We ran DFT (LDA) on Mo3Ni (space group Pm-3n) and found that its volume per atom is 13.8 Å³/atom.
When ZrNbGa (space group I4/mmm) is calculated with DFT-r2SCAN, the volume per atom is 18.9 Å³/atom.
When Nb3VAu2 (space group Amm2) is calculated with DFT-PBEsol, the volume per atom is 16.5 Å³/atom.
When TiCl2 (space group R3m) is calculated with rVV10, the volume per atom is 19.5 Å³/atom.